PBEsol+DMFT predicts that Ir1 Rh2 Si2 (C2/m, No. 12) has a highest long-lived on-site d-electron moment in the paramagnetic (PM) phase of 0.044 μB, a maximum instantaneous local moment of a d shell of 1.165 μB and a mass enhancement m*/m of 1.046.
MS-PBEl predicts that Ag2 Au5 Cd1 (Immm, No. 71) has a DOS within ~0.4 eV of EF of 0.295 states/eV per atom.
PET-OMat-S (machine-learned potential) predicts that D022 NbGa3 (+0.8% uniaxial strain along [001]) has an E_strained − E_unstrained of 0.747 meV per atom and an applied uniaxial stress (σ > 0 for tension) of 1.857 GPa.
DFT-LDA gives Rb2AgTlI4 (P2/m) (remark: without LO-TO splitting) a highest Γ-point phonon frequency of 112 cm⁻¹.
r2SCAN meta-GGA gives Ca2 Ra3 Se3 Sr1 Te3 (Cm, No. 8) a static dielectric constant ε0 of 12.
DFT (PBEsol) gives K2HfBr6 (C2/m) an average volume per atom of 32 Å^3/atom.
PET-OMat-S (machine-learned potential) gives Er2 In3 La1 (P4/mmm, No. 123) a lowest optical-branch frequency at the BZ center (negative for an imaginary mode) of 57.26 cm⁻¹.
PBEsol+D3 predicts that Ba2 Cu2 La2 S4 Se1 Te1 (Amm2, No. 38) (remark: doubtful) has a directionally averaged hole effective mass (harmonic mean) of 0.683 mₑ.
HSE06 hybrid DFT gives Ga1 S4 Zr2 (P2/m, No. 10) a ΔEf of -1.4 eV per atom.
evGW0@r2SCAN predicts that Rb2SeBr4 (I4/mmm) has a calculated band gap of 4.5 eV.
HSE06 hybrid DFT predicts that Hg3 I3 N1 (Pm, No. 6) (remark: without LO-TO splitting) has a highest Γ-point phonon frequency of 545 cm⁻¹.
AM05 gives Ga1 S1 (Pnnm, No. 58) (+2% uniaxial strain along [100]) an average high-frequency dielectric constant of 6.910 and a direction-averaged n(0) of 2.629. Experimentally, unstrained Ga1 S1 (P63/mmc) has a refractive index of 2.715 (at 633 nm). Experimentally, unstrained Ga1 S1 (hexagonal, P63/mmc) has an electronic permittivity of 5.3 (along c).